Formula, System, Functional, Remark, "Log10 of the rate of crossing the barrier in s⁻¹ (from the gas at 1 Torr, per free site, 25 °C)", "Log10 of the rate of crossing the barrier in s⁻¹ (from the gas at 1 Torr, per free site, 250 °C)", "Log10 of the rate of crossing the barrier in s⁻¹ (from the gas at 1 Torr, per free site, 600 °C)", "Log10 of the rate constant of crossing the barrier in s⁻¹ (from the adsorbed state, 25 °C)", "Log10 of the rate constant of crossing the barrier in s⁻¹ (from the adsorbed state, 250 °C)"
(2×1)-reconstructed Si(100) carrying one Cl on every dimer atom, "etch step (*Si)2(*SiCl)GeCl + HCl(g) → (*Si)(*SiCl)GeCl2 + *SiH (HCl breaking the Ge-Si back bond; Ge in place of the reacting Si atom), simulation cell with a 1.18 nm² cross-section parallel to the surface", transition-state theory on ωB97M-V//r2SCAN+rVV10, r2SCAN+rVV10 missed its lab check on barriers; a lower path may exist, -25.9, -13.6, -6.9, -19.5, -6.3